First-principles data

Sc4ZnIn3 [Im-3m] was studied in r2SCAN, where its energy of formation equals -0.48 eV/atom. Within r2SCAN, a ThIr2Ge2(103) slab [P4/nmm] is found to have a work function of 4.13 eV. ZrMo2Al4 [I4/mmm] was studied in r2SCAN, where its product of λ and the phonons' mean square energy in r2SCAN, with any correction for spin-orbit coupling equals 190 meV² and its logarithmic mean energy of the phonons that couple in r2SCAN, with any correction for spin-orbit coupling equals 21.6 meV. Within r2SCAN, the (101) surface of ThHg6 [P4/mmm] is found to have a work function of 3.99 eV.